Calculated properties

[r2SCAN+rVV10] H-terminated Ge(100)-(2×1) (one H per dimer atom), gain peak (mostly the antisymmetric deformation of CH3 bonded to C) in the infrared difference spectrum (after less before, reacting groups only, field normal to the surface, 20 cm-1 line width) of the step Ge-H* + Hf(NEtMe)4 → Ge-Hf(NEtMe)3* + HNEtMe, 1.3 nm² per periodic cell (remark: not checked against measurements; the product may have lower forms): IR intensity gained per cell (single-line equivalent at equal height) = 11 km/mol